Calculated properties

| compound | symmetry | theory | remark | result |
|---|---|---|---|---|
| Cu3Au-type Ir<sub>3</sub>Ti | - | rev-vdW-DF2 | - | softest optical mode frequency at q = 0 (negative if unstable) 129.2 1/cm |
| monoclinic ordered HgAs<sub>1.5</sub>P<sub>0.5</sub> | Pc, no. 7 | GGA-PBEsol | doubtful | harmonic mean of the directional hole effective masses 0.500 m0 |
| trigonal Cd<sub>2</sub>SSe<sub>3</sub>Sn<sub>2</sub> | P3m1, no. 156 | LAK | - | harmonic mean of the directional hole effective masses 0.758 m0 |
| cubic AgCu<sub>4</sub>Nb | F-43m, no. 216 | GGA-PBEsol | - | softest optical mode frequency at q = 0 (negative if unstable) 102.7 1/cm |